Calculated properties

| formula | symmetry | method | result |
|---|---|---|---|
| V4Nb2MoWSe16 | Amm2 | rVV10 | volume 22 Å³/atom |
| Mo5Pd | P4/mmm, #123 | revTPSS | density of states within about 0.2 eV of the Fermi level 1.050 states/eV per atom |